Simulation summary

* a-Hf₀.₄₈Ta₀.₂₇Mg₀.₂₅Ox: r2SCAN+rVV10 (remark: a learned potential made the glass) dens. 7.968 g/cm3, elastic modulus (E) 126 GPa, average coordination number of the cations 5.86, mean bond distance 2.056 angstrom, ΔE_form -3.38 eV per atom
* a-Hf₀.₇₃Ti₀.₁₉Sc₀.₀₈Ox: r2SCAN+rVV10 (remark: a learned potential made the glass) dens. 8.028 g/cm3, elastic modulus (E) 131 GPa, average coordination number of the cations 6.22, mean bond distance 2.075 angstrom, ΔE_form -3.65 eV per atom